Calculated properties

compound & symmetry & case & theory & remark & result \\
\hline
gallium antimonide-I & - & point defect O_Sb, charge +1, atom: Sb with 4 Ga at 2.60 to 2.68 Å, 5.0 Å from the defect & HSE06 ΔSCF on r²SCAN geometries & such values missed their lab check, which had only other elements; one k-point can split like atoms by about 0.3 eV & Sb 3d core-level shift relative to the perfect crystal 0.28 eV \\
rutile GeO2 & P42/mnm & Ga on Ge's site next to Sb on Ge's site, charge 0, atom: Sb with 6 O at 1.93 to 1.97 Å, part of the defect & HSE06 ΔSCF on r²SCAN geometries & such values missed their lab check, which had only other elements & Sb 3d core-level binding energy shift relative to substitutional Sb on the Ge site in charge state +1 -0.47 eV \\